r²SCAN+rVV10 gives marcasite-type ruthenium diantimonide in Pnnm, #58 a B0 of 131 GPa.